{"compound": "bare Mo(110)", "system": "reaction MoO2Cl2 → MoO2Cl* + Cl* at a full inhibitor layer of aniline (bound by aniline → C6H6N* + ½ H2; 2.6 per nm²), 1.54 nm² cell", "method": "r²SCAN+rVV10", "remark": "not checked against measurements", "reaction energy from the separated reactants to the adsorbed products [eV]": -0.43}
{"compound": "polar orthorhombic (Pca21) HfO₂ with Si on 6.25% of the cation sites", "system": "(001) film at 0% biaxial strain, one quasi-random Hf30Si2O64 cell, single domain, axis 1 the long one and 3 along the polarization as counted from fluorite", "method": "DFT (PBEsol)", "remark": "not checked against measurements", "elastic stiffness constant C11 [GPa]": 296, "elastic stiffness constant C22 [GPa]": 372, "elastic stiffness constant C33 [GPa]": 374, "elastic stiffness constant C23 [GPa]": 132, "elastic stiffness constant C13 [GPa]": 87, "elastic stiffness constant C12 [GPa]": 120}
{"compound": "clean Ru(0001) surface", "system": "N atom (bonded to 2 C and Sn, and to Ru of the surface; one of 2 alike) of intact adsorbed Sn(NMe2)4, coverage 0.99 per nm²", "method": "PBEsol ΔSCF on r²SCAN+rVV10 geometries", "remark": "its lab check passed, but had no case like this; partly dissociated, with a bond stretched by over 18%; at best metastable, as a reacted form is lower", "N 1s binding energy (referenced to the Fermi level, calibrated to one measured line) [eV]": 397.81}
{"compound": "amorphous In-Ga mixed oxide with a molar In-to-Ga ratio of 3:1", "system": "O atom (neighbours In at 2.00 Å (which has 5 O), In at 2.07 Å (5 O), In at 2.10 Å (6 O)), defect-free, quenched sample 2, 1 eV broadening, energy scale calibrated to ZnO's measured peak", "method": "r²SCAN with a full core hole", "remark": "not checked against measurements; a learned potential made the glass", "absolute height of the 1st of 2 peaks in the oxygen K-edge absorption spectrum [Mb]": 1.05, "X-ray absorption cross-section σ at the 2nd of 2 O K-edge peaks [Mb]": 0.92}
{"compound": "gaseous Nb(SH)", "system": "name: (sulfanyl)niobium", "method": "ωB97M-V//ωB97X-D3(BJ)", "remark": "not checked against measurements; a ground state's spin is unsure", "EA (adiabatic) [eV]": 0.93, "negative-ion vertical detachment energy [eV]": 0.94}
{"compound": "wurtzite CoO(0001) with 5.7 bridging OH per nm² (a model of native cobalt oxide)", "system": "reaction O-H* + MoO2Cl2 → O-MoO2Cl* + HCl at a full inhibitor layer of acetic acid (bound by AcOH + OH* → C2H3O2* + H2O; 5.7 per nm²), less one molecule per cell,, 1.40 nm² cell, gas at 10 Pa", "method": "transition-state theory on rev-vdW-DF2//r²SCAN+rVV10", "remark": "not checked against measurements; a higher saddle may lie on the way; this method nearly closes the oxide's gap; with estimated vibrations", "Arrhenius Ea of the reaction from the adsorbed state at 400 °C [eV]": 0.75, "common logarithm of the forward reaction rate coefficient (per second, from the adsorbed state) at 400 °C": 7.6, "base-10 logarithm of the reverse rate coefficient in s⁻¹ at 400 °C": 10.3, "base-10 logarithm of the reactive sticking coefficient, 400 °C": 0.0}
{"compound": "gaseous B(SiH3)2⁻", "system": "triplet, anion of: bis(silyl)boron", "method": "ωB97X-D3(BJ)", "central atom–ligand distance d(B–Si) [Å]": 1.915, "angle Si-B-Si [degrees]": 179}
{"compound": "bare Pt(111)", "system": "O atom (bonded to 3 Pt of the surface) of the adsorbed product of the step MoO2Cl2 → MoOCl2* + O*, coverage 0.94 per nm²", "method": "RPBE ΔSCF on r²SCAN+rVV10 geometries", "remark": "its lab check passed, but had no case like this; the program warned about the relaxation's electronic state; the product may have lower forms", "O 1s binding energy (referenced to the Fermi level, calibrated to one measured line) [eV]": 530.04}
{"compound": "clean 2×1-reconstructed Si(001) surface", "system": "band of the P-H stretch of PH2 bonded to Ge (one mode per cell) at the reacting site after the step PH3(g) → PH2* + H* (at the two atoms of one dimer (bare Ge and bare Ge)), 2.4 nm² cell", "method": "rev-vdW-DF2", "remark": "the product may have lower forms", "mean bond length ⟨r⟩ of the stretching bonds [Å]": 1.439}
{"compound": "the gas-phase dissociation HfCl3(SMe) → HfCl3 + SMe", "method": "PBE0-D3(BJ)//ωB97X-D3(BJ)", "remark": "not checked against measurements", "D_0 [eV]": 3.82}
{"compound": "the aqueous cleavage of the B-O bond of B(OH)F-OSi(OH)3 (a cluster model of borosilicate glass) by HF with H3O⁺", "system": "3 further explicit waters, etchant at 1 mol/L, its parts already together, associative path", "method": "ωB97M-V/SMD//B3LYP-D4", "remark": "this method missed its lab check", "relative Gibbs energy of the pre-reactive complex (25 °C, separated reactants as zero) [kJ mol⁻¹]": 22.7, "free energy of TS1 (B–F formation with H transfer) relative to the isolated reactants at 25 °C [kJ mol⁻¹]": 33.0, "ΔG for forming the first intermediate, an adduct, from the separate reactants at 25 °C [kJ mol⁻¹]": 5.1, "Gibbs free energy of the second transition state (H transfer) relative to the separated reactants at 25 °C [kJ mol⁻¹]": 13.0, "free energy of intermediate 2 (an adduct) with respect to the isolated reactants at 25 °C [kJ mol⁻¹]": 6.6, "Gibbs free energy of the product complex relative to the separated reactants at 25 °C [kJ mol⁻¹]": -4.8}
{"compound": "amorphous indium gallium zinc oxide with an atomic ratio of In:Ga:Zn = 1:1:2", "system": "In atom (bonded to 6 O; 3.44 Å from the defect) at interstitial H (charge +1; as a hydroxyl; nearest metals Zn at 2.3 Å, Zn at 2.5 Å, Ga at 2.5 Å, In at 2.9 Å and Ga at 3.0 Å)", "method": "LAK on r²SCAN geometries", "remark": "such values missed their lab check, which had only other elements; a learned potential made the glass", "¹¹⁵In quadrupolar coupling constant C_Q [MHz]": -173}